At the r2SCAN level, GaAlAs₂ in the P-4m2 structure with 6.25% substitution of Ga by Cd (6.8×10²⁰ cm⁻³) (ordered-alloy model without spin-orbit coupling, periodic arrangement of neutral dopant atoms, undoped bulk r2SCAN cell dimensions) (remark: not checked against measurements) shows a Γ-valley offset from the conduction band edge in the undoped material of 0.074 eV, a change from undoped to doped in the band-edge-referenced energy of the conduction valley at k = 0 of 0.034 eV, a height of the conduction valley at 0.94 of the Γ-to-M distance above the conduction band minimum in the pristine host of 0.304 eV and a doped-minus-undoped energy of the conduction valley at 0.94 of the way from Γ to M relative to the conduction band edge of -0.003 eV. At the LAK on r2SCAN geometries level, Fd-3m Ge_(1−x)O_x with x = 1.56% (6.8×10²⁰ substitutional O atoms per cm³) (periodic array of neutral dopants, at the undoped r2SCAN lattice, site symmetry mm2, no spin-orbit coupling, conduction band edge taken at L) (remark: not checked against measurements; another form is close in energy, and other methods may prefer it) shows a Γ-valley offset from the conduction band edge in the undoped material of 0.032 eV, a change from undoped to doped in the band-edge-referenced energy of the conduction valley at k = 0 of -0.037 eV, a Δ-valley energy at 0.81 Γ–X relative to the CBM (undoped) of 0.301 eV and a doped-minus-undoped energy of the conduction valley at fraction 0.81 along Γ–X, each referenced to its own band edge of 0.032 eV. According to LAK on r2SCAN geometries, GaAlAs₂ in the P-4m2 structure with 3.12% substitution of Ga by Zn (3.4×10²⁰ cm⁻³) (ordered-alloy model without spin-orbit coupling, periodic arrangement of neutral dopant atoms, undoped bulk r2SCAN cell dimensions) (remark: not checked against measurements) has a Γ-valley offset from the conduction band edge in the undoped material of 0.144 eV, a change from undoped to doped in the band-edge-referenced energy of the conduction valley at k = 0 of -0.002 eV, a height of the conduction valley at 0.94 of the Γ-to-M distance above the conduction band minimum in the pristine host of 0.248 eV and a doped-minus-undoped energy of the conduction valley at 0.94 of the way from Γ to M relative to the conduction band edge of -0.005 eV.